Computed values

ScSi (Pnma)
functional: DFT-r2SCAN
ΔH_f: -0.86 eV/atom

Ca2MgAu4Si3 (P-4m2)
functional: DFT-r2SCAN
ΔH_f: -0.56 eV/atom

Rb2PbMgF6 (Fm-3m)
functional: DFT-r2SCAN
ΔH_f: -3.10 eV/atom

SrMg2Ti2O7 (Imm2)
functional: DFT-r2SCAN
ΔH_f: -3.25 eV/atom

Ba2Pd4AuSn3 (P-4m2)
functional: DFT-r2SCAN
ΔH_f: -0.69 eV/atom

CsNp(AsO4)2 (P-3)
functional: DFT-r2SCAN
ΔH_f: -2.04 eV/atom

Ti4WGa3 (I4/mmm)
functional: DFT-r2SCAN
ΔH_f: -0.41 eV/atom

Rb14Ba2O9 (P-3)
functional: r2SCAN+rVV10
ΔH_f: -1.39 eV/atom